According to PBEsol ΔSCF on r²SCAN+rVV10 geometries, a surface Ir atom (bonded to 9 Ir, and to Si of the adsorbate; level with the adsorbate-free surface's top heavy atom) beside intact adsorbed SiCl4 on clean Ir(111) surface (at a coverage of 0.98/nm²) (remark: its lab check passed, but had no case like this; at best metastable, as a reacted form is lower) has a core-level Ir 4f7/2 binding energy (from the Fermi level, calibrated to one measured line) of 60.51 eV and a core-level Ir 4f7/2 binding-energy shift (relative to the substrate's own line) of -0.30 eV.